bare W(110), surface W atom (bonded to H and 10 W; level with the adsorbate-free surface's top heavy atom; one of 2 alike) beside reacted Mo(NMe2)4 (split into C8H22MoN4 (on W) and 2 × H (on W)), coverage 0.88 per nm² by PBEsol ΔSCF on r²SCAN+rVV10 geometries (remark: its lab check passed, but had no case like this; other products may be lower) => W 4f7/2 XPS peak position on a Fermi-referenced binding-energy scale calibrated with one measured line 31.14 eV, W 4f7/2 chemical shift referenced to the substrate's own W 4f7/2 line -0.25 eV